DFT results

| compound | functional | remark | substitutional formation energy E_form (W supplied by solid tungsten, Rh removed to solid rhodium) [eV] |
|---|---|---|---|
| W in place of one Rh atom 4.3 Å below the Rh(111) surface | r2SCAN+rVV10 on rescaled rev-vdW-DF2 geometries | the same calculation in rev-vdW-DF2 missed its lab check on pure metals; the slab may have a lower magnetic state | -1.08 |